First-principles data

1. Ba$_{3}$SrZr$_{2}$S$_{4}$Te$_{4}$ in Amm2: DFT-HSE06 calculated density 5.038 g/cc, average nearest-neighbor distance 2.873 Å, lattice parameter a 7.081 Å, length of lattice vector b 7.082 Å, c 17.36 Å, average nearest-neighbor distance around Ba (CN = 9) 3.495 Å
2. GeSi$_{7}$C$_{7}$Sn in P3m1, Al incorporated on the Si sublattice (site 4 of 7), 1 in every 21 substituted: DFT-r2SCAN electronic density of states near the Fermi level (within about 0.4 eV) 0.065 states/eV per atom
3. SrFe2NAs in Cmcm, Ni substituting for As, 1 in 6: r²SCAN+rVV10 (remark: doubtful: it includes the strain energy of another functional's geometry) substitutional energy -2.2 eV
4. cubic InN, Se incorporated on the In sublattice, 1 in every 16 substituted: DFT-r2SCAN lattice parameter a 5.010 Å, mean dopant-site bond length (CN = 4) 2.129 Å, volumetric strain based on volume per atom 0.601 %
5. MgCu$_{2}$O$_{4}$ in Imma, neutral vacancy on the Cu sublattice (4-fold site), 28-atom simulation cell, with respect to the elemental phases: DFT-r2SCAN (remark: doubtful) formation energy E$_{f}$ 4.2 eV
6. Hf$_{6}$TiN$_{7}$ in R$\bar{3}$, neutral vacancy on the N sublattice (next to 6 Hf), 28-atom simulation cell, with respect to the elemental phases: PET-OMAD-S (machine-learned potential) formation energy E$_{f}$ 3.4 eV
7. zincblende BeS, Pd incorporated on the Be sublattice, 1 in every 27 substituted: DFT-HSE06 computed largest gap near E$_{F}$ 1.917 eV, total spin magnetic moment of the cell 2 μB, largest atomic spin magnetic moment 0.946 μB; vs lab value: undoped BeS (F-43m): band gap 5.5 eV
8. Au$_{2}$InSn$_{3}$ in P$\bar{6}$m2: AM05 electronic density of states near the Fermi level (within about 0.4 eV) 0.453 states/eV per atom
9. MgMnBi$_{2}$S$_{4}$Br$_{2}$ in C2/m, As incorporated on the S sublattice (4-fold site), 1 in every 12 substituted: DFT-r2SCAN (remark: not the ground state) lattice parameter a 12.71 Å, length of lattice vector b 3.921 Å, c 9.680 Å, mean dopant-site bond length (CN = 4) 2.686 Å, volumetric strain based on volume per atom 0.728 %
10. CuAu5Sn4 in I4, (110) surface, 17.8 Å film: N12 (remark: doubtful: it includes the strain energy of another functional's geometry) surface formation energy 0.5 J m⁻²
11. BaIr$_{2}$Sn$_{2}$(101) surface in I4/mmm, 4.2 Å thick: DFT-PBEsol surface formation energy 1.0 J m⁻²
12. Pt4Ni3Al2 in C2/m, Co substituting for Pt (next to 4 Al, 4 Ni and 4 Pt), 1 in 16: r²SCAN+rVV10 spin polarisation near the Fermi level -39.76 %, total spin magnetic moment of the cell 8.9 μB, largest atomic spin magnetic moment 1.785 μB